DFT results

1. bare TiN(100) versus amorphous Si3N4 with 4.3 NH2 and 4.3 NH per nm², initial uptake of tricarbonyl(trimethylenemethane)ruthenium after the inhibitor N,N-dimethylaniline (100 Pa; a full layer wherever it stays), precursor at 10 Pa: transition-state theory on rev-vdW-DF2//r2SCAN+rVV10 (no better than guessing on published processes) (remark: this method missed its lab check on sticking probabilities; first steps on ideal surfaces, not a film's selectivity; one patch of a glass that a learned potential made; the limits are for a further step that takes 1 s or no time; the slab has a lower form; this approach missed its lab check on selectivity) lower bound on log₁₀(r_TiN(100)/r_Si3N4) at 150 °C 3.8, lower bound on log₁₀(r_TiN(100)/r_Si3N4) at 250 °C 0.6, lower bound on log₁₀(r_TiN(100)/r_Si3N4) at 350 °C -1.6, upper limit of lg(R_TiN(100)/R_Si3N4) at T = 150 °C 13.7, upper limit of lg(R_TiN(100)/R_Si3N4) at T = 250 °C 12.0, upper limit of lg(R_TiN(100)/R_Si3N4) at T = 350 °C 9.7